- Ti4SnC2Se (space group P-6m2), Mo substituting for Ti (site 1 of 2), 1 in 16: r²SCAN substitutional energy 1.94 eV
- WSi7C8 (space group Pm), N substituting for C (site 2 of 8), 1 in 16: r²SCAN substitutional energy -0.34 eV
- Y-Cu-Zn-Ga compound Y₄Cu₂ZnGa (space group R3̄m), Sn replacing Ga (Sn_Ga), 1/4 substitution: PET-OMat-S (machine-learned potential) substitutional energy -0.16 eV
- Ga7P6As (space group Cm), S substituting for P (site 4 of 6), 1 in 12: HSE (remark: doubtful: it includes the strain energy of another functional's geometry) substitutional energy 0.94 eV